Computed values

We ran r2SCAN + spin-orbit coupling on OsC4O4Cl2 (space group C2/c, #15) and found that its valence-band spin splitting is 0.00 meV, its VB spin-splitting coefficient α is 0.00 eV Å, its conduction-band spin splitting is 0.00 meV and its SOC-induced spin-splitting parameter α (conduction band) is 0.00 eV Å.
We ran r2SCAN+rVV10 on Sr3Ag2Bi4 (space group C2/m, #12) and found that its elastic stiffness constant C44 is 4.5 GPa, its elastic stiffness constant C55 is 22.7 GPa, its elastic stiffness constant C66 is 22.7 GPa, its elastic stiffness constant C15 is 5.3 GPa, its elastic stiffness constant C25 is -1.9 GPa and its elastic stiffness constant C35 is -6.6 GPa.
When NaB3SeO7 (space group P2_1/c, #14) is calculated with r2SCAN + spin-orbit coupling, the valence-band spin splitting is 0.00 meV, the VB spin-splitting coefficient α is 0.00 eV Å, the conduction-band spin splitting is 0.00 meV and the SOC-induced spin-splitting parameter α (conduction band) is 0.00 eV Å.
When Y8GaTe4S3 (space group R-3m, #166) is calculated with r2SCAN+rVV10, the resistivity–mean free path product along the worst axis is 93.1 ×10⁻¹⁶ Ω m².
We ran r2SCAN+U shifted to the HSE06 gap on LaMnPoO6 (space group C2/c, #15) and found that its long-wavelength index of refraction is 2.10, its optical permittivity ε_opt is 4.40, its refractive index at 589 nm is 2.21, its long-wavelength Δn is 0.165, its refractive-index anisotropy at 589 nm is 0.187 and its threshold energy for direct absorption of 1 per micrometer is 2.30 eV.
We ran r²SCAN on Sr2CuF8 (space group P-1, #2) and found that its number of electrons in occupied 3d states per Cu atom is 8.8, its band center ε_3d − E_VBM of occupied Cu states is -2.64 eV, its number of electrons in occupied 2p states per F atom is 5.6 and its band center ε_2p − E_VBM of occupied F states is -2.00 eV.
When Zr6AuBi (space group I4/mmm) is calculated with r²SCAN, the electronic density of states at the Fermi level N(E_F) is 1.09 per eV per atom.
When Lu2Ni12P7 (space group P-6, #174) is calculated with r²SCAN, the electronic density of states at the Fermi level N(E_F) is 0.47 per eV per atom.